formula; symmetry; case; method; remark; result
Ga1 Mg1 O4 V1; Imma; -; GGA-PBEsol; -; "DOS within ~0.4 eV of E_F 0.367 states/eV per atom; spin polarisation of the electronic states near the Fermi level 90.88 %; highest spin magnetic moment among all atomic sites 1.548 Bohr magnetons"
Bi2 In6 Sb1 Se3; C2/m; -; GGA-PBEsol; -; "DOS within ~0.4 eV of E_F 0.351 states/eV per atom; Hill shear modulus 25.15 GPa; VRH-averaged elastic modulus E 65.57 GPa; maximum phonon frequency at Γ (simulation cell) 159.4 cm^-1; Poisson's ratio (Hill) 0.303; aggregate compressional wave velocity V_P 3.430 km s⁻¹"
niobium gallium carbide MAX phase; -; Cl-on-C substitution, 1-in-8 replacement; r2SCAN meta-GGA; doubtful: the cell may not be fully relaxed; DOS within ~0.4 eV of E_F 0.459 states/eV per atom
N2 Sc1 Zr1; R-3m; As-on-N substitution, 1-in-14 replacement; vdW-DF3-opt1; -; DOS within ~0.4 eV of E_F 0.252 states/eV per atom
TiRh3; Pm-3m; -; BEEF-vdW; -; DOS within ~0.4 eV of E_F 0.950 states/eV per atom
MgLaPdSi2; I-4m2; As substituting for Si, 1 in 10; r2SCAN meta-GGA; -; DOS within ~0.4 eV of E_F 0.241 states/eV per atom
As2 Bi1 Sc4; P2_1/m; neutral vacant Sc site (8-fold site), supercell size: 28 atoms; HSE06 hybrid DFT; -; DOS within ~0.4 eV of E_F 0.490 states/eV per atom
L10 NbIr; -; Mn-on-Nb substitution, 1-in-16 replacement; r2SCAN meta-GGA; -; DOS within ~0.4 eV of E_F 0.701 states/eV per atom
IrPdCuGa; F-43m; -; HSE06 hybrid DFT; -; DOS within ~0.4 eV of E_F 0.257 states/eV per atom
Ba2 Cu1 Ge3; Fmmm; neutral vacant Ge site (site 1 of 2), supercell size: 24 atoms; rev-vdW-DF2; -; DOS within ~0.4 eV of E_F 0.447 states/eV per atom
Cu1 Ga4; P3_121; -; GGA-PBEsol; -; DOS within ~0.4 eV of E_F 0.329 states/eV per atom
Al4 C6 Hf2 Nb1; R-3m; Pb-on-Al substitution (4-fold site), 1-in-16 replacement; GGA-PBEsol; -; DOS within ~0.4 eV of E_F 0.155 states/eV per atom